First-principles data

A Zn atom (bonded to 5 O; to 4 O without the defect; 3.66 Å from the defect) at an O vacancy with one H 3.7 Å away (charge +1; as H on metal; the missing O was bonded to 3 In and 1 Zn; the metals nearest to the vacant site are Zn at 1.6 Å, In at 2.1 Å, In at 2.6 Å, Zn at 3.0 Å and In at 3.0 Å) in amorphous In-Ga-Zn oxide (In:Ga:Zn = 5:1:3) was studied in r2SCAN (remark: such values missed their lab check; a learned potential made the glass), where its quadrupole coupling C_Q of ⁶⁷Zn equals 34.9 MHz and its field-gradient asymmetry η equals 0.47.

Within HSE06 on r2SCAN geometries, a Zn atom (bonded to 5 O; 3.43 Å from the defect) at an O vacancy holding one H (charge +1; as H on metal; the missing O was bonded to 1 In, 1 Ga and 2 Zn; nearest metals Zn at 1.8 Å, Zn at 1.9 Å, In at 2.2 Å, Ga at 2.3 Å and Zn at 3.4 Å) in In-Ga-Zn oxide (amorphous, 2:1:3 metal atomic ratio) (remark: such values missed their lab check; a learned potential made the glass) is found to have a quadrupole coupling C_Q of ⁶⁷Zn of 25.9 MHz.

Within LAK on r2SCAN geometries, a Zn atom (bonded to 4 O at 1.87 to 2.06 Å) in In-Ga-Zn oxide (amorphous, 1:3:6 metal atomic ratio) (defect-free, melt-quenched sample 7) (remark: such values missed their lab check; a learned potential made the glass) is found to have a quadrupole coupling C_Q of ⁶⁷Zn of 28.3 MHz.

A Zn atom (bonded to 5 O; 3.64 Å from the defect) at an O vacancy holding one H (charge +1; as H on metal; the missing O was bonded to 4 Zn; nearest metals Zn at 1.9 Å, Zn at 2.0 Å, Zn at 2.0 Å, Zn at 2.4 Å and Zn at 3.1 Å) in non-crystalline Ga-Zn oxide of metal composition Ga:Zn = 1:5 was studied in LAK on r2SCAN geometries (remark: such values missed their lab check; a learned potential made the glass), where its quadrupole coupling C_Q of ⁶⁷Zn equals -13.1 MHz.

A Zn atom (bonded to 4 O; to 5 O without the defect; 3.69 Å from the defect) at an O vacancy with one H 3.0 Å away (charge -1; as H on metal; the missing O was bonded to 1 In and 3 Zn; the metals nearest to the vacant site are Zn at 1.4 Å, Zn at 1.5 Å, In at 2.1 Å, Zn at 2.5 Å and Zn at 3.2 Å) in amorphous In-Zn oxide (In:Zn = 1:3) was studied in HSE06 on r2SCAN geometries (remark: such values missed their lab check; a learned potential made the glass; it may ionize in a larger cell; metals trap two of the electrons, and in HSE06 such forms are almost never as stable as charge +1), where its quadrupole coupling C_Q of ⁶⁷Zn equals 33.0 MHz.

A Zn atom (bonded to 4 O; 2.88 Å from the defect) at an O vacancy holding two H (charge +2; as one H on metal and a hydroxyl; the missing O was bonded to 2 In and 2 Zn; nearest metals Zn at 1.9 Å, Zn at 1.9 Å, In at 2.6 Å, In at 2.9 Å and Zn at 3.3 Å) in non-crystalline In-Zn oxide of metal composition In:Zn = 1:5 was studied in HSE06 on r2SCAN geometries (remark: such values missed their lab check; a learned potential made the glass), where its quadrupole coupling C_Q of ⁶⁷Zn equals 24.1 MHz.

Within LAK on r2SCAN geometries, a Zn atom (bonded to 4 O; 3.03 Å from the defect) at interstitial H (charge -1; as H on metal; nearest metals In at 1.8 Å, In at 1.9 Å, Zn at 3.0 Å, In at 3.2 Å and Ga at 3.2 Å) in In-Ga-Zn oxide (amorphous, 3:2:1 metal atomic ratio) (remark: such values missed their lab check; a learned potential made the glass; usually not the lowest form at this charge; includes a lasting rearrangement of the glass) is found to have a quadrupole coupling C_Q of ⁶⁷Zn of 6.4 MHz.

A Zn atom (with a share of the trapped electrons; neighbours O at 1.99, 2.03 and 2.10 Å; nearest metal Zn at 2.64 Å; 2.45 Å from the defect) at interstitial H (charge -1; as a hydroxyl; nearest metals Zn at 2.4 Å, Zn at 2.6 Å, Zn at 2.6 Å, Zn at 2.6 Å and Zn at 2.7 Å) in non-crystalline Ga-Zn oxide of metal composition Ga:Zn = 1:2 was studied in HSE06 on r2SCAN geometries (remark: such values missed their lab check; a learned potential made the glass; metals trap two of the electrons, and in HSE06 such forms are almost never as stable as charge +1; includes a lasting rearrangement of the glass), where its quadrupole coupling C_Q of ⁶⁷Zn equals 17.4 MHz and its field-gradient asymmetry η equals 0.10.

Within LAK on r2SCAN geometries, a Zn atom (bonded to 4 O; 2.77 Å from the defect) at an O vacancy (charge +2; the missing O was bonded to 1 In and 2 Ga; nearest metals Ga at 2.0 Å, In at 2.6 Å, Zn at 2.8 Å, Ga at 2.8 Å and Ga at 3.2 Å) in InGaZnO₄ (amorphous, low density, 5.24 g/cm³) (remark: such values missed their lab check; a learned potential made the glass; includes a lasting rearrangement of the glass) is found to have a quadrupole coupling C_Q of ⁶⁷Zn of -35.6 MHz.

Within r2SCAN, a Zn atom (bonded to 4 O; 3.57 Å from the defect) at an O vacancy (charge +2; the missing O was bonded to 2 In and 2 Zn; nearest metals Zn at 2.4 Å, In at 2.5 Å, Zn at 2.7 Å, In at 2.8 Å and Zn at 2.9 Å) in non-crystalline In-Zn oxide of metal composition In:Zn = 1:1 (remark: such values missed their lab check; a learned potential made the glass) is found to have a quadrupole coupling C_Q of ⁶⁷Zn of -23.9 MHz and a field-gradient asymmetry η of 0.32.

A Zn atom (bonded to 4 O; 3.65 Å from the defect) at interstitial H (charge -1; as H on metal; nearest metals Zn at 1.6 Å, Zn at 1.8 Å, Ga at 2.9 Å, Zn at 3.2 Å and Zn at 3.3 Å) in non-crystalline Ga-Zn oxide of metal composition Ga:Zn = 1:1 was studied in r2SCAN (remark: such values missed their lab check; a learned potential made the glass; usually not the lowest form at this charge), where its quadrupole coupling C_Q of ⁶⁷Zn equals 20.3 MHz and its field-gradient asymmetry η equals 0.33.

A Zn atom (bonded to 4 O; 3.55 Å from the defect) at an O vacancy holding one H (charge -1; as H on metal; the missing O was bonded to 1 In, 1 Ga and 2 Zn; nearest metals Ga at 1.7 Å, Zn at 1.9 Å, Zn at 1.9 Å, In at 2.6 Å and Ga at 3.2 Å) in In-Ga-Zn oxide (amorphous, 4:2:3 metal atomic ratio) was studied in LAK on r2SCAN geometries (remark: such values missed their lab check; a learned potential made the glass; metals trap two of the electrons, and in HSE06 such forms are almost never as stable as charge +1), where its quadrupole coupling C_Q of ⁶⁷Zn equals -26.3 MHz.

Within LAK on r2SCAN geometries, a Zn atom (bonded to 4 O; 3.27 Å from the defect) at an O vacancy holding one H (charge +1; as H on metal; the missing O was bonded to 1 In and 2 Zn; nearest metals Zn at 1.9 Å, Zn at 2.0 Å, In at 2.3 Å, Zn at 2.8 Å and Zn at 3.1 Å) in In-Ga-Zn oxide (amorphous, 5:1:6 metal atomic ratio) (remark: such values missed their lab check; a learned potential made the glass; includes a lasting rearrangement of the glass) is found to have a quadrupole coupling C_Q of ⁶⁷Zn of 26.6 MHz.

A Zn atom (neighbours O at 1.97, 1.98 and 2.01 Å; H at 1.78 Å; nearest metal Zn at 3.00 Å; 1.78 Å from the defect) at an O vacancy with one H 2.7 Å away (charge -1; as H on metal; the missing O was bonded to 3 In and 1 Zn; the metals nearest to the vacant site are In at 1.5 Å, In at 2.1 Å, Zn at 2.2 Å, In at 2.4 Å and In at 3.7 Å) in non-crystalline In-Zn oxide of metal composition In:Zn = 2:1 was studied in r2SCAN (remark: such values missed their lab check; a learned potential made the glass; it may ionize in a larger cell; metals trap two of the electrons, and in HSE06 such forms are almost never as stable as charge +1), where its quadrupole coupling C_Q of ⁶⁷Zn equals 23.2 MHz and its field-gradient asymmetry η equals 0.42.

Within HSE06 on r2SCAN geometries, a Zn atom (bonded to 3 O and 1 H; to 4 O without the defect; 1.43 Å from the defect) at an O vacancy holding one H (charge -1; as H on metal; the missing O was bonded to 1 Ga and 2 Zn; nearest metals Zn at 1.4 Å, Ga at 1.8 Å, Zn at 2.0 Å, Zn at 3.4 Å and In at 3.6 Å) in In-Ga-Zn oxide (amorphous, 1:1:4 metal atomic ratio) (remark: such values missed their lab check; a learned potential made the glass; it may ionize in a larger cell; metals trap two of the electrons, and in HSE06 such forms are almost never as stable as charge +1) is found to have a quadrupole coupling C_Q of ⁶⁷Zn of 27.3 MHz.

Within r2SCAN, a Zn atom (bonded to 3 O; to 4 O without the defect; 2.17 Å from the defect) at an O vacancy holding one H (charge +1; as H on metal; the missing O was bonded to 1 Ga and 3 Zn; nearest metals Zn at 1.8 Å, Zn at 1.8 Å, Zn at 2.2 Å, Ga at 2.7 Å and Zn at 3.3 Å) in amorphous In-Ga-Zn oxide (In:Ga:Zn = 1:1:2) (remark: such values missed their lab check; a learned potential made the glass) is found to have a quadrupole coupling C_Q of ⁶⁷Zn of 45.2 MHz and a field-gradient asymmetry η of 0.50.

Within LAK on r2SCAN geometries, a Zn atom (bonded to 4 O at 1.91 to 2.05 Å) in In-Ga-Zn oxide (amorphous, 2:1:2 metal atomic ratio) (defect-free, melt-quenched sample 7) (remark: such values missed their lab check; a learned potential made the glass) is found to have a quadrupole coupling C_Q of ⁶⁷Zn of -20.8 MHz.

Within r2SCAN with semicore states, a Zn atom (bonded to 4 O at 1.96 to 2.01 Å) (the lower in coupling of 2 such) in non-crystalline In-Zn oxide of metal composition In:Zn = 1:2 (defect-free, melt-quenched sample 6) (remark: such values missed their lab check; a learned potential made the glass) is found to have a quadrupole coupling C_Q of ⁶⁷Zn of -11.1 MHz.

Within LAK on r2SCAN geometries, a Zn atom (bonded to 4 O; to 5 O without the defect; 2.47 Å from the defect) at an O vacancy holding one H (charge -1; as H on metal; the missing O was bonded to 2 In and 2 Zn; nearest metals Zn at 1.7 Å, Zn at 1.9 Å, In at 2.4 Å, Zn at 2.5 Å and Ga at 3.2 Å) in In-Ga-Zn oxide (amorphous, 3:1:1 metal atomic ratio) (remark: such values missed their lab check; a learned potential made the glass; it may ionize in a larger cell; metals trap two of the electrons, and in HSE06 such forms are almost never as stable as charge +1; includes a lasting rearrangement of the glass) is found to have a quadrupole coupling C_Q of ⁶⁷Zn of 9.1 MHz.

Within LAK on r2SCAN geometries, a Zn atom (bonded to 5 O; 3.53 Å from the defect) at an O vacancy (charge 0; the missing O was bonded to 3 Ga; nearest metals Ga at 1.5 Å, Ga at 1.6 Å, Ga at 2.3 Å, Ga at 3.4 Å and Ga at 3.4 Å) in non-crystalline Ga-Zn oxide of metal composition Ga:Zn = 5:1 (remark: such values missed their lab check; a learned potential made the glass; the sign means little, as η is near 1) is found to have a quadrupole coupling C_Q of ⁶⁷Zn of 13.1 MHz.

Within HSE06 on r2SCAN geometries, a Zn atom (bonded to 5 O; to 4 O without the defect; 3.29 Å from the defect) at an O vacancy holding two H (charge 0; as two H on metals; the missing O was bonded to 2 Ga and 2 Zn; nearest metals Ga at 2.2 Å, Ga at 2.4 Å, Zn at 2.5 Å, Zn at 2.6 Å and Ga at 3.6 Å) in non-crystalline Ga-Zn oxide of metal composition Ga:Zn = 2:1 (remark: such values missed their lab check; a learned potential made the glass) is found to have a quadrupole coupling C_Q of ⁶⁷Zn of -20.0 MHz.

A Zn atom (bonded to 4 O at 1.86 to 2.01 Å) in In-Ga-Zn oxide (amorphous, 1:3:2 metal atomic ratio) (defect-free, melt-quenched sample 6) was studied in r2SCAN with semicore states (remark: such values missed their lab check; a learned potential made the glass), where its quadrupole coupling C_Q of ⁶⁷Zn equals -23.6 MHz.